DFT results

Within DFT (PBEsol), the (110) surface of Rh4Co in I4/m (8.3 Å film) is found to have an electronic density of states near the Fermi level (within about 0.2 eV) of 1.757 states/eV per atom, a spin polarization ratio near the Fermi energy of -14.63 % and a max. atomic spin moment m_s of 1.688 μB.